First-principles data

The band of the Si-O stretch of OH bonded to Si (the higher in wavenumber of 2 such; one mode per cell) at the reacting site after the step O-Ru(C5H5)(CO)2* + H2O → O-Ru(OH)(CO)2* + CpH (earlier: RuCpEt(CO)2 binds at O-H and loses Et as C2H6) on α-cristobalite SiO2(101) with a single-silanol density of 4.9 nm⁻² (lateral cell size 1.6 nm²) was studied in rev-vdW-DF2 (remark: not checked against measurements; the product may have lower forms), where its infrared band strength per cell for out-of-plane polarisation equals 44 km/mol.

The band of the bend of SiH bonded to three Si (4 modes per cell) beside the reacting site before the step Ge2H6(g) → GeH3* + GeH3* (at two bonded surface atoms (bare Ge and bare Ge)) on otherwise H-covered Si(110) (1.3 nm² cell) was studied in r²SCAN+rVV10 (remark: not checked against measurements), where its infrared band strength per cell for out-of-plane polarisation equals 2.3 km/mol.

Within PBEsol, the band of the Mo-Cl stretch of Cl bonded to Mo (one mode per cell) at the reacting site after the step MoCl5 → MoCl4* + Cl* on pristine m-HfO2(-111) surface (lateral cell size 1.3 nm²) (remark: not checked against measurements; the product may have lower forms) is found to have an infrared band strength per cell for out-of-plane polarisation of 55 km/mol.

Within PBEsol, the band of the rock of CH3 bonded to C (mixed with the rock of CH2 bonded to C and N; the higher in wavenumber of 2 such; one mode per cell) at the reacting site before the step O-H* + O-SiH2(NEt2)* → (O)2SiH2* + HNEt2 (earlier: SiH2(NEt2)2 binds at O-H and loses NEt2 as HNEt2) on amorphous InGaZnO4 with 6.9 OH per nm² (1.2 nm² cell) (remark: not checked against measurements; one small patch, and a learned potential made the glass) is found to have an infrared band strength per cell for out-of-plane polarisation of 1.1 km/mol.

The band of the rock of CH3 bonded to N (the 3rd highest in wavenumber of 3 such; one mode per cell) at the reacting site after the step SiMe3(NMe2) → SiMe3* + NMe2* on clean W(110) surface (lateral cell size 1.1 nm²) was studied in r²SCAN+rVV10 (remark: not checked against measurements; the product may have lower forms), where its infrared band strength per cell for out-of-plane polarisation equals 0.0 km/mol.

Within PBEsol, the band of the C-H stretch of CH3 bonded to C (the lower in wavenumber of 2 such; one mode per cell) at the reacting site after the step AlMe2(OiPr) → AlMe(OiPr)* + Me* on clean Ru(0001) surface (lateral cell size 1.0 nm²) (remark: not checked against measurements; the product may have lower forms) is found to have an infrared band strength per cell for out-of-plane polarisation of 18 km/mol.

The band of the Si-N stretch of NH2 bonded to Si (mixed with the rock of NH2 bonded to Si; one mode per cell) at the reacting site after the step N-MoCl4* + NH3 → N-MoCl3(NH2)* + HCl (earlier: MoCl5 binds at N-H and loses Cl as HCl; one surface proton had also moved) on (0001)-oriented β-Si3N4 with 6.0 NH2 and 6.0 NH surface species per nm² (lateral cell size 1.5 nm²) was studied in PBEsol (remark: not checked against measurements; the product may have lower forms), where its infrared band strength per cell for out-of-plane polarisation equals 1.6 km/mol.

The band of the bend of GeH bonded to three Ge (6 modes per cell) at the reacting site after the step Ge-H* + Hf(NMe2)4 → Ge-Hf(NMe2)3* + HNMe2 on Ge(100)-(2×1), with one H on each dimer atom (1.3 nm² cell) was studied in r²SCAN+rVV10 (remark: not checked against measurements; the product may have lower forms), where its infrared band strength per cell for out-of-plane polarisation equals 0.9 km/mol.